## CH2OH* → HCHO* + H* on W(110)
RPBE//rev-vdW-DF2 results
activation energy from the adsorbed reactant: 0.54 eV

## Si(OEt)4 adsorbed on fluorinated monoclinic HfO2(001), with 7.6 bridging F per nm², molecularly adsorbed at 0.95 per nm²
ωB97M-V//r2SCAN+rVV10 results
remark: not checked against measurements; one of several forms of this termination; the surface is metastable, as it has a lower form; at best metastable, as a reacted form is lower in r2SCAN+rVV10
adsorbate binding energy Eb (more negative = stronger binding): -2.18 eV

## polar o-Hf0.5Zr0.5O2 with 6.25% of the cations replaced by Ce, coherently strained (001) film, -3% biaxial, disorder represented by one Hf15Zr15Ce2O64 quasirandom cell, single ferroelectric domain, 1-axis long, 3-axis parallel to the fluorite-referenced polarization
r2SCAN+rVV10 results
remark: functionals disagree widely
clamped-ion piezoelectric constant e33: 0.70 C/m2
internal-strain term of e33: -1.36 C/m2

## a single Co adatom on Ru(0001) with In in a quarter of its top layer
DFT (PBEsol) results
remark: the same calculation in r2SCAN+rVV10 missed its lab check on metal adatoms; the added element's arrangement is assumed
atomic adsorption energy with respect to the isolated atom (negative means binding): -4.735 eV

## amorphous multicomponent oxide with In, Ga and Zn cations in a mole ratio of 4:1:1, In atom (bonded to 6 O at 2.06 to 2.34 Å), quenched structure 3, no defects
r2SCAN with semicore states results
remark: such values missed their lab check, which had only other elements; a learned potential made the glass
¹¹⁵In quadrupolar coupling constant C_Q: 285 MHz

## binding of Cl⁻ to [SbCl4(H2O)]⁻ in water to give [SbCl5]²⁻ and H2O
r2SCAN-D4/SMD//B3LYP-D4 with no outer waters results
remark: the same calculation in ωB97M-V/SMD missed its lab check; the method's mean absolute error on like measurements is 8.8 log units
binding constant expressed as log10 K at 25 °C: 4.0

## amorphous SiO2 with 4.1 OH per nm², reaction O-[C3H9Si]* + HfCp2Me2 → O-Hf(C5H5)2Me* + [C3H9Si]Me (HfCp2Me2 = bis(cyclopentadienyl)dimethylhafnium) at a full inhibitor layer of (dimethylamino)trimethylsilane (bound by SiMe3(NMe2) + H* → SiC3H9* + C2H7N; 2.8 per nm²), less one molecule per cell,, 1.45 nm² cell, gas at 10 Pa
transition-state theory on HSE06-D3(BJ)//r2SCAN+rVV10 results
remark: not checked against measurements; an unconfirmed saddle; one patch of a glass that a learned potential made; the slab has a lower form; with estimated vibrations
log10(k/s⁻¹) from the adsorbed state at 250 °C: -8.5

## a-InGaZnO4 functionalized with OH at 6.9 groups/nm², surface Ga atom (bonded to 4 O; 2.1 Å below the adsorbate-free surface's top heavy atom) beside reacted GaMe3 (split into C2H6Ga (on O) and CH3 (on Ga)), surface coverage 0.86 nm⁻²
r2SCAN ΔSCF on r2SCAN+rVV10 geometries results
remark: its lab check passed, but had no case like this; one small patch, and a learned potential made the glass; the surface is metastable, as it has a lower form; other products may be lower
ΔBE(Ga 2p3/2) vs. the substrate peak: 0.63 eV
initial-state Ga 2p3/2 chemical shift referenced to the substrate signal: 0.43 eV
final-state contribution to the Ga 2p3/2 core-level shift relative to the substrate peak: 0.20 eV

## Al2O3/SiO2 (IL)/Si(001), O atom (bonded to 2 Si at 1.60 to 1.67 Å with an angle of 139°; 3.3 Å from the defect's centre; 0.8 Å into the amorphous SiO2 from the Si/SiO2 interface at the channel's lower face) at a Si dangling bond (backed by three Si) (charge -1; 0.3 Å into the Si from the Si/SiO2 interface at the channel's lower face) in a stack
PBEsol ΔSCF on HSE06 geometries results
remark: atoms' shifts narrowly missed their lab check; one small model of the interface
XPS binding-energy shift of O 1s from the same atom's defect-free value: -0.44 eV
initial-state part of the defect-induced O 1s BE shift (same atom, with vs. without the defect): -0.42 eV
final-state term of ΔEB(O 1s) relative to the same atom in the defect-free model: -0.02 eV

## perovskite-phase SrTiO3 with 1 lanthanum and 1 sodium co-substituted for strontium in every 8 formula units, lowest arrangement found, stress-free, space group P-4m2, pseudocubic axes a ≤ b ≤ c, single domain at 0 K and fixed strain
DFT-LDA results
remark: the same calculation in r2SCAN+rVV10 missed its lab check; functionals disagree over twofold along one direction; functionals disagree on whether it's polar; omits the quantum motion that keeps real SrTiO3 non-polar
lowest principal value of the static dielectric constant κ: 283
middle principal value of the diagonalised static permittivity tensor: 550
static dielectric constant κ along the highest-permittivity principal axis: 550

## polar Pca2₁ phase of HfO2 with 6.25 cat.% Al and compensating vacancies on 1.56% of O sites, cell relaxed to zero stress, single Hf30Al2O63 SQS, lowest-energy polarization inversion path found with no imposed uniformity, 32 f.u.
r2SCAN+rVV10 results
remark: not checked against measurements; may be too low; the saddle is unconfirmed
polarization reversal barrier: 38.5 meV per formula unit

## the reaction Ti(CH3C(CH3)O)* → Ti* + CH3C(CH3)O* on Al-terminated Al3Ti(110)
rev-vdW-DF2 results
remark: this method missed its lab check
activation energy from the adsorbed reactant: 1.48 eV